DFT results

formula  symmetry  system  theory  nearest-neighbor distance of V at the dislocation core, charge state 0 [Å]  Löwdin Q(V), core site, charge state 0 [e]  Hirshfeld magnetic moment of V at the dislocation core in charge state 0 [μ_B]  distance from the dislocation core center to the most stable site, q = 0 [Å]  percentage excess in Voronoi volume, in the pristine core, at its preferred site in charge state 0 [%]
AlN  P63mc  V on Al's site at the threading edge (a-type) dislocation, Burgers vector 1/3⟨11-20⟩, line along [0001], glide plane (1-100), core structure: 4 ring, one defect per 10.0 Å of line  r2SCAN  2.11  1.33  1.85  0.3  8.5